First-principles data

1. aluminium nitride, S_N-Ge_Al associate, charge 0, atom: Al with 3 N at 1.85 to 1.86 Å and 1 S at 2.25 Å, 2.2 Å from the defect: r2SCAN ΔSCF (remark: such values missed their lab check, which had only other elements) core-level Al 2p binding-energy shift (relative to the perfect crystal) 0.26 eV, initial-state part of the Al 2p shift (relative to the perfect crystal) 0.37 eV, final-state (screening) part of the Al 2p shift (relative to the perfect crystal) -0.11 eV
2. amorphous In₃GaZn₂O₈ capped with amorphous Al₂O₃, Al atom (bonded to 4 O at 1.73 to 1.85 Å; 2.5 Å from the defect's centre; 5.1 Å into the amorphous Al2O3 from the interface) at an O vacancy with added F (charge +1; 5.1 Å into the amorphous Al2O3 from the interface) in a stack: PBEsol ΔSCF on HSE06 geometries (remark: atoms' shifts narrowly missed their lab check; one small model of the interface; the frozen core made Al's shifts 12% off in test molecules) core-level Al 2p binding-energy shift (relative to the mean line inside the amorphous Al2O3 without the defect) 0.46 eV, initial-state part of the Al 2p shift (relative to the mean line inside the amorphous Al2O3 without the defect) 0.37 eV, final-state (screening) part of the Al 2p shift (relative to the mean line inside the amorphous Al2O3 without the defect) 0.09 eV
3. Al2O3 on GaN(0001), Al atom (bonded to 5 O at 1.82 to 2.05 Å; 2.2 Å from the defect's centre; 2.1 Å into the amorphous Al2O3 from the interface at the Ga face (0001) of GaN) at an O vacancy (charge 0; 1.1 Å into the amorphous Al2O3 from the interface at the Ga face (0001) of GaN) in a stack: HSE06 ΔSCF (remark: atoms' shifts narrowly missed their lab check; one small model of the interface; the glass has partly ordered; the frozen core made Al's shifts 12% off in test molecules) core-level Al 2p binding-energy shift (relative to the same atom without the defect) -0.05 eV
4. amorphous HfO₂ layer between (001)-oriented Ti₃AlC electrodes, Al atom (bonded to 1 F at 1.95 Å and 8 Ti at 2.72 to 3.19 Å; bonded to the added F; in the electrode's outer plane) at F on O's site (1.8 Å into the amorphous HfO2 from the electrode's outer plane) in a stack: r2SCAN ΔSCF (remark: atoms' shifts narrowly missed their lab check; one small model of the interface; the stack's own moments are left out; the frozen core made Al's shifts 12% off in test molecules) core-level Al 2p binding-energy shift (relative to the mean line inside the electrode without the defect) 0.81 eV